| crystal | case | functional | remark | area share of the (210) faces [%] |
|---|---|---|---|---|
| the Wulff shape of antipolar orthorhombic (Pbca) ZrO2 | long axis a, bare, built from the faces (001), (010), (011), (100), (201), (210), (211) | r²SCAN+rVV10 | not checked against measurements | 0.0 |
| Wulff shape of antipolar orthorhombic (Pbca) HfO2 | long axis a, bare, built from the faces (001), (010), (011), (100), (201), (210), (211) | r²SCAN+rVV10 | not checked against measurements | 0.0 |